CCSD(T)//ωB97X-D3(BJ) gives the gas-phase ion-pair formation e⁻ + AlEtCl → AlEt⁺ + Cl⁻ + e⁻ (remark: not checked against measurements) an E_th (thermochemical, 0 K) of 7.65 eV.

DD-PBE0 gives F interstitial defect in amorphous Ga2O3 (site occupied as fluoride at defect charge -1, F shared by two Ga cations 1.96 and 2.24 Å away, electron chemical potential at the CBM, ½F2 reference state) (remark: a learned potential made the glass; not checked against measurements; one site in one model) an E_f (q = -1) of -4.74 eV.

transition-state theory on HSE06-D3(BJ)//r²SCAN+rVV10 gives MoO2Cl2 adsorbed on a full inhibitor layer of hexamethyldisilazane (bound by SiMe3(NHSiMe3) + H* → SiC3H9* + SiC3H11N; 2.7 per nm²) on amorphous Al2O3 film surface with an areal OH density of 7.2/nm² (A = 1.11 nm², P = 10 Pa) (remark: not checked against measurements; one patch of a glass that a learned potential made; the slab has a lower form; with estimated vibrations) a log₁₀ of the equilibrium fractional surface coverage of the undissociated molecule at 400 °C, reactions excluded of -9.1.

r²SCAN+rVV10//rev-vdW-DF2 predicts that the reaction MoCl4* + Zn* → MoCl3* + ZnCl* on Mo(110) (remark: this method puts whole depositions too far uphill) has an energy change of the surface reaction, each species adsorbed on its own of 0.89 eV.